{"formula": "Ge/HgZnS (Hg fraction 0.3125), (110) orientation, at the in-plane lattice constant of GaAs", "xc": "HSE06 with spin–orbit coupling", "remark": "this method failed a lab check: barrier for electrons", "conduction band offset (Hg0.3125Zn0.6875S relative to Ge) [eV]": -0.419}
{"formula": "β-Al1.25In0.5Ga0.25O3/β-(Al0.375Ga0.625)2O3, (010) orientation, at the in-plane lattice constant of β-Ga2O3", "xc": "a dielectric-dependent hybrid with spin–orbit coupling", "conduction band offset (β-(Al0.375Ga0.625)2O3 relative to β-Al1.25In0.5Ga0.25O3) [eV]": 0.356, "calculated Eg(β-Al1.25In0.5Ga0.25O3) [eV]": 5.590, "calculated Eg(β-(Al0.375Ga0.625)2O3) [eV]": 5.781}
{"formula": "KTaO3/K0.5Na0.5NbO3, (001) orientation, at the in-plane lattice constant of PrScO3", "xc": "a dielectric-dependent hybrid with spin–orbit coupling", "remark": "this method failed a lab check: barrier for electrons", "conduction band offset (K0.5Na0.5NbO3 relative to KTaO3) [eV]": -0.574}
{"formula": "InAs/AlAsSb (Sb fraction 0.8125), (001) orientation, at the in-plane lattice constant of GaSb", "xc": "HSE06 with spin–orbit coupling", "conduction band offset (AlAs0.1875Sb0.8125 relative to InAs) [eV]": 1.288, "valence band offset (InAs relative to AlAs0.1875Sb0.8125) [eV]": -0.110, "calculated Eg(InAs) [eV]": 0.263, "calculated Eg(AlAs0.1875Sb0.8125) [eV]": 1.441}
{"formula": "SrSnO3/YInO3, (001) orientation, at the in-plane lattice constant of SrSnO3", "xc": "a dielectric-dependent hybrid with spin–orbit coupling", "remark": "this method failed a lab check: barrier for electrons", "conduction band offset (YInO3 relative to SrSnO3) [eV]": 1.269}
{"formula": "MgS/ZnCdS (Zn fraction 0.5), (001) orientation, at the in-plane lattice constant of Zn0.6875Mg0.3125Se", "xc": "HSE06 with spin–orbit coupling", "conduction band offset (Zn0.5Cd0.5S relative to MgS) [eV]": -1.033, "valence band offset (MgS relative to Zn0.5Cd0.5S) [eV]": -0.932, "calculated Eg(MgS) [eV]": 4.432, "calculated Eg(Zn0.5Cd0.5S) [eV]": 2.466}
{"formula": "GaAs/AlAs0.75Sb0.25 on GaAs(001)", "xc": "HSE06 with spin–orbit coupling", "conduction band offset (AlAs0.75Sb0.25 relative to GaAs) [eV]": 0.014, "valence band offset (GaAs relative to AlAs0.75Sb0.25) [eV]": 0.087, "calculated Eg(GaAs) [eV]": 1.304, "calculated Eg(AlAs0.75Sb0.25) [eV]": 1.406}
{"formula": "Hg0.0625Mg0.9375Te/CdTe on CdTe(001)", "xc": "HSE06 with spin–orbit coupling", "conduction band offset (CdTe relative to Hg0.0625Mg0.9375Te) [eV]": -0.865, "valence band offset (Hg0.0625Mg0.9375Te relative to CdTe) [eV]": -0.551, "calculated Eg(Hg0.0625Mg0.9375Te) [eV]": 2.682, "calculated Eg(CdTe) [eV]": 1.266}
{"formula": "In0.5Ga0.5As0.8125P0.1875/InGaAs (In fraction 0.5), (001) orientation, at the in-plane lattice constant of InP", "xc": "HSE06 with spin–orbit coupling", "conduction band offset (In0.5Ga0.5As relative to In0.5Ga0.5As0.8125P0.1875) [eV]": -0.096, "valence band offset (In0.5Ga0.5As0.8125P0.1875 relative to In0.5Ga0.5As) [eV]": -0.041, "calculated Eg(In0.5Ga0.5As0.8125P0.1875) [eV]": 0.789, "calculated Eg(In0.5Ga0.5As) [eV]": 0.652}
{"formula": "SrHf0.5Sn0.5O3/KTaO3, (001) orientation, at the in-plane lattice constant of SrHf0.5Sn0.5O3", "xc": "a dielectric-dependent hybrid with spin–orbit coupling", "remark": "this method failed a lab check: barrier for electrons", "conduction band offset (KTaO3 relative to SrHf0.5Sn0.5O3) [eV]": -2.500}
{"formula": "In0.1875Al0.3125Ga0.5As/ZnSe, (110) orientation, at the in-plane lattice constant of Ge", "xc": "HSE06 with spin–orbit coupling", "remark": "this method failed a lab check: barrier for electrons", "conduction band offset (ZnSe relative to In0.1875Al0.3125Ga0.5As) [eV]": -0.138}
{"formula": "InAlP (In fraction 0.1875)/GaAsP (P fraction 0.5625), (110) orientation, at the in-plane lattice constant of GaAs0.6875P0.3125", "xc": "HSE06 with spin–orbit coupling", "conduction band offset (GaAs0.4375P0.5625 relative to In0.1875Al0.8125P) [eV]": 0.381, "valence band offset (In0.1875Al0.8125P relative to GaAs0.4375P0.5625) [eV]": -0.698, "calculated Eg(In0.1875Al0.8125P) [eV]": 2.218, "calculated Eg(GaAs0.4375P0.5625) [eV]": 1.902}
{"formula": "CdSe/ZnTe, (001) orientation, at the in-plane lattice constant of ZnTe", "experiment": "the interface of ZnTe with CdSe: conduction band offset 1.35 eV (ZnTe's edge is the higher, film), valence band offset 0.7 eV (ZnTe's edge is the higher, derived from conduction offset and gaps)", "xc": "HSE06 with spin–orbit coupling", "conduction band offset (ZnTe relative to CdSe) [eV]": 1.375, "valence band offset (CdSe relative to ZnTe) [eV]": -0.768, "calculated Eg(CdSe) [eV]": 1.381, "calculated Eg(ZnTe) [eV]": 1.989}
{"formula": "HgZnTe (Hg fraction 0.125)/ZnTe, (110) orientation, at the in-plane lattice constant of ZnTe", "xc": "HSE06 with spin–orbit coupling", "conduction band offset (ZnTe relative to Hg0.125Zn0.875Te) [eV]": 0.246, "valence band offset (Hg0.125Zn0.875Te relative to ZnTe) [eV]": 0.140, "calculated Eg(Hg0.125Zn0.875Te) [eV]": 1.603, "calculated Eg(ZnTe) [eV]": 1.989}
{"formula": "AlAsSb (Sb fraction 0.875)/Al0.5625Ga0.4375As0.125Sb0.875, (001) orientation, at the in-plane lattice constant of In0.0625Al0.9375Sb", "xc": "HSE06 with spin–orbit coupling", "conduction band offset (Al0.5625Ga0.4375As0.125Sb0.875 relative to AlAs0.125Sb0.875) [eV]": -0.063, "valence band offset (AlAs0.125Sb0.875 relative to Al0.5625Ga0.4375As0.125Sb0.875) [eV]": -0.222, "calculated Eg(AlAs0.125Sb0.875) [eV]": 1.379, "calculated Eg(Al0.5625Ga0.4375As0.125Sb0.875) [eV]": 1.093}
{"formula": "HgZnS (Hg fraction 0.5625)/Cd0.5Mg0.5S0.9375Te0.0625, (110) orientation, at the in-plane lattice constant of Hg0.5625Zn0.4375S", "xc": "HSE06 with spin–orbit coupling", "conduction band offset (Cd0.5Mg0.5S0.9375Te0.0625 relative to Hg0.5625Zn0.4375S) [eV]": 0.964, "valence band offset (Hg0.5625Zn0.4375S relative to Cd0.5Mg0.5S0.9375Te0.0625) [eV]": 0.238, "calculated Eg(Hg0.5625Zn0.4375S) [eV]": 1.412, "calculated Eg(Cd0.5Mg0.5S0.9375Te0.0625) [eV]": 2.614}
{"formula": "PbHfO3/PbZrO3, (001) orientation, at the in-plane lattice constant of PbHfO3", "xc": "a dielectric-dependent hybrid with spin–orbit coupling", "remark": "this method failed a lab check: barrier for electrons", "conduction band offset (PbZrO3 relative to PbHfO3) [eV]": 0.160}
{"formula": "β-Al0.75In0.5Ga0.75O3/β-Al0.25In0.25Ga1.5O3 on β-Ga2O3(001)", "xc": "a dielectric-dependent hybrid with spin–orbit coupling", "conduction band offset (β-Al0.25In0.25Ga1.5O3 relative to β-Al0.75In0.5Ga0.75O3) [eV]": -0.060, "calculated Eg(β-Al0.75In0.5Ga0.75O3) [eV]": 4.990, "calculated Eg(β-Al0.25In0.25Ga1.5O3) [eV]": 5.036}
{"formula": "SiGe (Ge fraction 0.09375)/SiGe (Ge fraction 0.8125), (001) orientation, at the in-plane lattice constant of Si0.5Ge0.5", "xc": "HSE06 with spin–orbit coupling", "conduction band offset (Si0.1875Ge0.8125 relative to Si0.90625Ge0.09375) [eV]": 0.539, "valence band offset (Si0.90625Ge0.09375 relative to Si0.1875Ge0.8125) [eV]": -0.546, "calculated Eg(Si0.90625Ge0.09375) [eV]": 0.819, "calculated Eg(Si0.1875Ge0.8125) [eV]": 0.812}
{"formula": "CdS0.0625Se0.8125Te0.125/Hg0.5Cd0.1875Mg0.3125Se on GaSb(110)", "xc": "HSE06 with spin–orbit coupling", "conduction band offset (Hg0.5Cd0.1875Mg0.3125Se relative to CdS0.0625Se0.8125Te0.125) [eV]": -0.316, "valence band offset (CdS0.0625Se0.8125Te0.125 relative to Hg0.5Cd0.1875Mg0.3125Se) [eV]": 0.126, "calculated Eg(CdS0.0625Se0.8125Te0.125) [eV]": 1.248, "calculated Eg(Hg0.5Cd0.1875Mg0.3125Se) [eV]": 1.058}
{"formula": "Ge/InAlP (In fraction 0.6875), (110) orientation, at the in-plane lattice constant of Ge", "xc": "HSE06 with spin–orbit coupling", "remark": "this method failed a lab check: barrier for electrons", "conduction band offset (In0.6875Al0.3125P relative to Ge) [eV]": 0.223}
{"formula": "β-(Al0.375Ga0.625)2O3/β-Al0.75In0.5Ga0.75O3, (010) orientation, at the in-plane lattice constant of β-Ga2O3", "xc": "a dielectric-dependent hybrid with spin–orbit coupling", "conduction band offset (β-Al0.75In0.5Ga0.75O3 relative to β-(Al0.375Ga0.625)2O3) [eV]": -0.791, "calculated Eg(β-(Al0.375Ga0.625)2O3) [eV]": 5.781, "calculated Eg(β-Al0.75In0.5Ga0.75O3) [eV]": 4.960}
{"formula": "In0.8125Ga0.1875Sb/In0.625Ga0.375Sb on InSb(001)", "xc": "HSE06 with spin–orbit coupling", "remark": "a layer has next to no gap", "conduction band offset (In0.625Ga0.375Sb relative to In0.8125Ga0.1875Sb) [eV]": -0.048, "valence band offset (In0.8125Ga0.1875Sb relative to In0.625Ga0.375Sb) [eV]": -0.053, "calculated Eg(In0.8125Ga0.1875Sb) [eV]": -0.034, "calculated Eg(In0.625Ga0.375Sb) [eV]": -0.135}
{"formula": "Si0.125Ge0.8125Sn0.0625/AlAs, (110) orientation, at the in-plane lattice constant of GaAs", "xc": "HSE06 with spin–orbit coupling", "remark": "this method failed a lab check: barrier for electrons", "conduction band offset (AlAs relative to Si0.125Ge0.8125Sn0.0625) [eV]": 0.010}
{"formula": "AlGaSb (Al fraction 0.75)/AlGaSb (Al fraction 0.375), (001) orientation, at the in-plane lattice constant of GaSb", "xc": "HSE06 with spin–orbit coupling", "conduction band offset (Al0.375Ga0.625Sb relative to Al0.75Ga0.25Sb) [eV]": -0.124, "valence band offset (Al0.75Ga0.25Sb relative to Al0.375Ga0.625Sb) [eV]": -0.168, "calculated Eg(Al0.75Ga0.25Sb) [eV]": 1.350, "calculated Eg(Al0.375Ga0.625Sb) [eV]": 1.058}
{"formula": "AlGaP (Al fraction 0.0625)/InGaP (In fraction 0.125), (001) orientation, at the in-plane lattice constant of AlAs0.375P0.625", "xc": "HSE06 with spin–orbit coupling", "conduction band offset (In0.125Ga0.875P relative to Al0.0625Ga0.9375P) [eV]": 0.130, "valence band offset (Al0.0625Ga0.9375P relative to In0.125Ga0.875P) [eV]": -0.003, "calculated Eg(Al0.0625Ga0.9375P) [eV]": 1.945, "calculated Eg(In0.125Ga0.875P) [eV]": 2.073}
{"formula": "SiGe (Ge fraction 0.28125)/SiGe (Ge fraction 0.5625), (001) orientation, at the in-plane lattice constant of Si0.75Ge0.25", "xc": "HSE06 with spin–orbit coupling", "conduction band offset (Si0.4375Ge0.5625 relative to Si0.71875Ge0.28125) [eV]": 0.127, "valence band offset (Si0.71875Ge0.28125 relative to Si0.4375Ge0.5625) [eV]": -0.289, "calculated Eg(Si0.71875Ge0.28125) [eV]": 1.016, "calculated Eg(Si0.4375Ge0.5625) [eV]": 0.854}
{"formula": "PbZr0.25Hf0.75O3/PbHf0.75Sn0.25O3, (001) orientation, at the in-plane lattice constant of BiScO3", "xc": "a dielectric-dependent hybrid with spin–orbit coupling", "remark": "this method failed a lab check: barrier for electrons", "conduction band offset (PbHf0.75Sn0.25O3 relative to PbZr0.25Hf0.75O3) [eV]": 0.066}
{"formula": "InAs/InGaAs (In fraction 0.25), (001) orientation, at the in-plane lattice constant of In0.5Al0.5As", "xc": "HSE06 with spin–orbit coupling", "conduction band offset (In0.25Ga0.75As relative to InAs) [eV]": 0.244, "valence band offset (InAs relative to In0.25Ga0.75As) [eV]": 0.071, "calculated Eg(InAs) [eV]": 0.318, "calculated Eg(In0.25Ga0.75As) [eV]": 0.632}
{"formula": "β-(In0.125Ga0.875)2O3/β-Ga2O3, (−201) orientation, at the in-plane lattice constant of β-Al0.5In0.25Ga1.25O3", "xc": "a dielectric-dependent hybrid with spin–orbit coupling", "conduction band offset (β-Ga2O3 relative to β-(In0.125Ga0.875)2O3) [eV]": 0.030, "calculated Eg(β-(In0.125Ga0.875)2O3) [eV]": 4.841, "calculated Eg(β-Ga2O3) [eV]": 4.977}
{"formula": "PbTi0.25Ge0.75O3/La0.5Bi0.5AlO3, (001) orientation, at the in-plane lattice constant of La0.5Bi0.5AlO3", "xc": "a dielectric-dependent hybrid with spin–orbit coupling", "remark": "this method failed a lab check: barrier for electrons", "conduction band offset (La0.5Bi0.5AlO3 relative to PbTi0.25Ge0.75O3) [eV]": 0.735}
{"formula": "ZnCdTe (Zn fraction 0.9375)/HgMgSe (Hg fraction 0.25), (001) orientation, at the in-plane lattice constant of ZnSe0.0625Te0.9375", "xc": "HSE06 with spin–orbit coupling", "conduction band offset (Hg0.25Mg0.75Se relative to Zn0.9375Cd0.0625Te) [eV]": -0.961, "valence band offset (Zn0.9375Cd0.0625Te relative to Hg0.25Mg0.75Se) [eV]": 1.180, "calculated Eg(Zn0.9375Cd0.0625Te) [eV]": 1.919, "calculated Eg(Hg0.25Mg0.75Se) [eV]": 2.138}